single B_Sc defect 2.6 Å beneath the Sc-terminated ScSi(010) surface, axes c < a < b, B relaxes off the site / r2SCAN+rVV10 on rescaled rev-vdW-DF2 geometries (remark: the same calculation in rev-vdW-DF2 missed its lab check on pure metals; metastable, as a structure with a displaced host atom lies over 1 eV lower) / formation energy of substitutional B at the Sc site relative to BH3(g) − 3/2 H2(g) and Sc(s): 3.48 eV
As_Ta in TaSi2(10-12) (Si-terminated, site depth 1.2 Å) / BEEF-vdW on rescaled rev-vdW-DF2 geometries (remark: the same calculation in rev-vdW-DF2 missed its lab check on pure metals; metastable, as the impurity lies lower away from the site) / formation energy of substitutional As at the Ta site relative to AsH3(g) − 3/2 H2(g) and Ta(s): 1.90 eV